[CAM-B3LYP] ZrHf2S5Te (P1, triclinic) (remark: doubtful: it includes the strain energy of another functional's geometry): energy of mixing from Hf3S5Te and Zr3S5Te in the R3 structure = 0.261 meV/atom